At the r²SCAN level, LaNi<sub>2</sub>Zn<sub>5</sub> [Immm, #71] shows a bulk modulus of 86 GPa.
At the r²SCAN level, RbBiTe2 [R-3m] shows a bulk modulus of 27 GPa.
At the r²SCAN level, Sc<sub>6</sub>GeTe<sub>5</sub> [C2/m, #12] shows a bulk modulus of 65 GPa.
According to r2SCAN+U, CuGaAlO<sub>4</sub> [P4<sub>1</sub>22, #91] has a bulk modulus of 209 GPa.
According to r²SCAN, TlLuF<sub>6</sub> [R-3, #148] has a bulk modulus of 8 GPa.
According to r²SCAN, LiTaSiO<sub>5</sub> [P2<sub>1</sub>/c, #14] has a bulk modulus of 135 GPa.
According to r²SCAN, BaNiCu<sub>4</sub> [P-6m2, #187] has a bulk modulus of 89 GPa.
At the r²SCAN level, Ni<sub>3</sub>RuPt<sub>2</sub> [C2/m, #12] shows a bulk modulus of 232 GPa.
According to r2SCAN+rVV10, CsRb<sub>2</sub>CaH<sub>5</sub> [Immm, #71] has a bulk modulus of 17 GPa.
According to r2SCAN+rVV10, PdIn<sub>2</sub>O<sub>4</sub> [Immm, #71] has a bulk modulus of 165 GPa.
According to r2SCAN+U+rVV10, NiTc<sub>2</sub>O<sub>8</sub> [C2/m, #12] has a bulk modulus of 24 GPa.
According to r2SCAN+U, Na<sub>2</sub>ZnNiO<sub>4</sub> [P2/c, #13] has a bulk modulus of 130 GPa.